bixbyite La2O3, Cu interstitial (Cu_i) by r²SCAN => nearest-neighbour Cu–O distance, charge state +3 1.90 Å, nearest-neighbour Cu–O distance, charge state +2 1.87 Å, nearest-neighbour Cu–O distance, charge state +1 1.94 Å